Calculated properties

With PBEsol, we obtain for a (001)-oriented surface of Ag1 Co4 Se8 in F-43m, #216 (thickness t = 10.0 Å) a WF of 5.22 eV.
Calculations on a (110)-oriented surface of Al2 Ni1 Pt1 in Fm-3m, #225 (thickness t = 8.4 Å) with r²SCAN yield a WF of 4.86 eV.
Calculations on a (010)-oriented surface of Ir3 La1 Mg3 Y2 in Amm2, #38 (thickness t = 18.8 Å) with PBEsol yield a WF of 3.08 eV.
With PBEsol, we obtain for the (110) surface of LaZnAl in C2/m (7.9 Å film) a WF of 3.24 eV.
Calculations on a (100)-oriented surface of In2 Mg1 Sr2 in P4/mbm, #127 (thickness t = 15.8 Å) with HSE06 yield a WF of 2.58 eV.
With r²SCAN, we obtain for a (11-20)-oriented surface of Ga2 Mg1 Pt2 Zn2 in R-3m, #166 (thickness t = 8.6 Å) a WF of 4.52 eV.
With PBEsol, we obtain for a (001) film of BaSnBi2 (about 9 Å thick (on the ordered crystal's own axes), with Sb for the outermost Bi) a WF of 3.65 eV.
Calculations on a (110)-oriented surface of Nb1 Ru4 Y3 in P4/mmm, #123 (thickness t = 6.9 Å) with PBEsol yield a WF of 3.91 eV.
Calculations on a (110)-oriented surface of ordered W0.5Mo0.5Al in P4mm, #99 (thickness t = 9.1 Å) with r²SCAN yield a WF of 4.50 eV.
Calculations on a two-dimensional crystal of As1 Ni5 Te2 in I4/mmm, #139 (3 monolayers) with rVV10 yield a WF of 4.28 eV.
With PBEsol, we obtain for a (100)-oriented surface of In1 Sn1 Sr2 in P2_1/m, #11 (thickness t = 18.7 Å) a WF of 3.10 eV.
Calculations on a (100)-oriented surface of In1 Rh2 Sn1 in I4/mmm, #139 (thickness t = 4.4 Å) with PBEsol yield a WF of 4.61 eV.
With HISS, we obtain for a (110)-oriented surface of full-Heusler TiRu2Si (thickness t = 18.9 Å) a WF of 4.24 eV.
With HSE06, we obtain for a (110)-oriented surface of Ru3 Sc1 Ti2 in P4/mmm, #123 (thickness t = 8.7 Å) a WF of 4.34 eV.
With HSE06, we obtain for a (10-10)-oriented surface of Mo2 Ti1 in P-3m1, #164 (thickness t = 7.6 Å) a WF of 3.91 eV.
With SG4, we obtain for a two-dimensional crystal of In4 S2 Se3 Te1 in Pm, #6 (2 monolayers) (remark: doubtful) a WF of 5.55 eV.